With r2SCAN+U, we obtain for MgMnO2 (space group R-3m, no. 166) a calculated electronic band gap of 2.8 eV.

Calculations on GaAl6Sb7 (space group P6_3, no. 173) with hybrid DFT (HSE06) yield a calculated electronic band gap of 1.5 eV.

Calculations on CsNaLi6Si8O20 (space group C2/m, no. 12) with hybrid DFT (HSE06) yield a calculated electronic band gap of 6.0 eV.

Calculations on Mg3Ni20Si6 (space group Fm-3m) with hybrid DFT (HSE06) yield a calculated electronic band gap of 0.0 eV.

With DFT (r2SCAN), we obtain for SrNb2O4 (space group Pbcm, no. 57) a calculated electronic band gap of 1.4 eV.

With hybrid DFT (HSE06), we obtain for CaAgSF (space group Pcca) a calculated electronic band gap of 3.3 eV.

Calculations on La3Ga3Mo2O12 (space group P1, no. 1) with hybrid DFT (HSE06) yield a calculated electronic band gap of 2.8 eV.

With hybrid DFT (HSE06), we obtain for Ba4SrH4(CN2)3 (space group R-3m, no. 166) a calculated electronic band gap of 4.0 eV.

With hybrid DFT (HSE06), we obtain for zirconium chloride (space group P2/c, no. 13) a calculated electronic band gap of 4.8 eV.

Calculations on ZrO(OH)2 (space group P2_1/c, no. 14) with DD-r2SCANH with spin-orbit coupling yield a calculated electronic band gap of 7.3 eV.

With hybrid DFT (HSE06), we obtain for Ba2SrGe2O7 (space group I4/mmm) a calculated electronic band gap of 3.2 eV.

Calculations on ordered Sn0.2Ge0.4Si0.4 (space group C2/m, no. 12) with hybrid DFT (HSE06) yield a calculated electronic band gap of 0.2 eV.